According to r2SCAN+U, NaCoRhF6 (sodium cobalt rhodium fluoride) (P312) has a minimum Rh–F interatomic distance of 1.99 Å, a minimum Co–F interatomic distance of 2.05 Å and a minimum Na–F interatomic distance of 2.30 Å.